PBE0-D3(BJ) gives the gas-phase reaction Zr(MeCp)2Me(OMe) → Zr(MeCp)Me(OMe) + MeCp a shortest Zr-C distance to the leaving ligand in the reactant of 2.515 Å, a maximum Zr-C distance to the leaving ligand in the reactant of 2.570 Å, a total WMBO to the leaving ligand of 1.12, a sum of Bader atomic charges over the leaving ligand in the reactant of -0.51 e and a D_e (frozen fragment geometries) of 463 kJ/mol.